Calculated properties

Compound; Space group; Case; Theory; Remark; Result
diamond cubic Si; Fd-3m; C on Si's site next to interstitial Na, net spin 1 μB at charge 0 and 0 μB at charge -1; HISS + one-dimensional multiphonon theory with HSE06 coupling; "one charge is never the lowest (negative U); the pair isn't bound at some charges; such values missed their lab check badly, and real capture can be far faster"; direct multiphonon capture cross-section at 300 K (electron capture at charge 0) 4.7e-15 cm²
quartz (silicon(IV) oxide); P3221; oxygen-site sulfur neighboring silicon-site zirconium (SO–ZrSi), charge +3, C1 symmetry, atom: the defect's S, with 1 O and 1 Si as neighbours; r2SCAN; -; "on-site force constant (stiffest axis, with all other atoms held) 34.2 eV/Å²; on-site force constant (middle axis, with all other atoms held) 12.5 eV/Å²; on-site force constant (softest axis, with all other atoms held) 3.46 eV/Å²"